We ran r²SCAN on V2Mn2Fe2Si5 (space group Ibam) and found that its magnetic moment is 0.00 μB/atom.

When Sc2IrO5 (space group C2/c) is calculated with HSE06, the magnetic moment is 0.00 μB/atom.